Simulation summary

| crystal | case | method | remark | result |
|---|---|---|---|---|
| a-Si3N4 slab terminated by NH2 (4.3 nm⁻²) and NH (4.3 nm⁻²) | reaction [C6H5S]* + Mo(CO)6 → [C6H5S]Mo(CO)5* + CO at a full inhibitor layer of benzenethiol (bound by PhSH + NH2* → C6H5S* + NH3; 3.4 per nm²), less one molecule per cell,, in-plane cell area 1.16 nm² | r2SCAN+rVV10 | not checked against measurements; from a constrained structure, not a true saddle; its edge-sharing tetrahedra may be unusually reactive; one patch of a glass that a learned potential made; the slab has a lower form | saddle-point energy relative to the isolated reactants 1.73 eV; surface reaction barrier starting from the adsorbed state 2.22 eV |
| amorphous Al2O3 with 7.2×10¹⁴ OH/cm² | reaction [C6H5N]H* + Mo(NtBu)2(NMe2)2 → [C6H5N]Mo(NtBu)2(NMe2)* + HNMe2 (Mo(NtBu)2(NMe2)2 = bis(tert-butylimido)bis(dimethylamido)molybdenum) at a full inhibitor layer of aniline (bound by aniline + OH* → C6H6N* + H2O; 4.5 per nm²), less one molecule per cell,, in-plane cell area 1.11 nm² | rev-vdW-DF2//r2SCAN+rVV10 | not checked against measurements; one patch of a glass that a learned potential made; the slab has a lower form | saddle-point energy relative to the isolated reactants 2.11 eV; adsorbed-product state energy with respect to the isolated reactants 1.75 eV; reaction energy from the separated reactants to the separated products 1.52 eV |
| bare molybdenum(110) | reaction Mo(PhEt)2 → C16H19Mo* + H* (by C-H scission; Mo(PhEt)2 = bis(ethylbenzene)molybdenum) at a full inhibitor layer of pyridine (bound by pyridine → C5H4N* + ½ H2; 4.6 per nm²), in-plane cell area 1.54 nm² | r2SCAN+rVV10 | not checked against measurements; a structure isn't fully relaxed | saddle-point energy relative to the isolated reactants 1.24 eV; increase in TS energy caused by the inhibitor, relative to the uninhibited surface, each at its best site 4.77 eV; adsorbed-product state energy with respect to the isolated reactants 0.60 eV |
| bare copper(111) | reaction C6H13S* + H2O → HexSH + OH* at a full inhibitor layer of hexanethiol (bound by HexSH → C6H13S* + ½ H2; 6.1 per nm²), in-plane cell area 1.48 nm² | RPBE//r2SCAN+rVV10 | r2SCAN+rVV10 missed its lab check on layers' densities and losses; a higher saddle may lie on the way | saddle-point energy relative to the isolated reactants 2.01 eV; largest barrier from a minimum on the path itself 0.74 eV |